Yb-Pd-Ga compound YbPdGa [Pnma] by r2SCAN meta-GGA => shortest Pd–Ga distance 2.59 Å, shortest Yb–Pd distance 2.93 Å
rubidium thallium manganese bromide (RbTlMnBr6) [P-31c] by r2SCAN+U+rVV10 => shortest Mn–Br distance 2.48 Å, shortest Tl–Br distance 3.33 Å, shortest Rb–Br distance 3.36 Å